First-principles data

According to transition-state theory on optB88-vdW//r²SCAN+rVV10 (no better than guessing on published processes), the initial uptake of tricarbonyl(trimethylenemethane)ruthenium after the inhibitor (dimethylamino)trimethylsilane (100 Pa; a full layer wherever it stays) on clean (001) surface of C54-phase TiSi2 compared with an amorphous SiO2 surface bearing 4.1 OH/nm² (precursor pressure of 10 Pa) (remark: r2SCAN+rVV10 missed its lab check on sticking probabilities; first steps on ideal surfaces, not a film's selectivity; one patch of a glass that a learned potential made; the limits are for a further step that takes 1 s or no time; the reference surface relaxed to a lower form; the slab has a lower form; this approach missed its lab check on selectivity; uptake on SiO2 is rough; uptake on TiSi2(001) is rough) has a lower limit of the base-10 logarithm of the rate of uptake on TiSi2(001) relative to that on SiO2 at 150 °C of 24.0, a lower limit of the base-10 logarithm of the rate of uptake on TiSi2(001) relative to that on SiO2 at 250 °C of 16.8, an upper limit of the common logarithm of the ratio of the uptake rate on the (001) surface of TiSi2 to that on SiO2 at 150 °C of 36.4 and an upper limit of the common logarithm of the ratio of the uptake rate on the (001) surface of TiSi2 to that on SiO2 at 250 °C of 31.6.